Calculated properties

an optimally tuned hybrid (PBE-based, with a spin-orbit correction) predicts that W2Si3O12 (Pbcn, no. 60) has a calculated optimally tuned hybrid-functional separation between the lowest direct gap and the fundamental gap of 0.08 eV.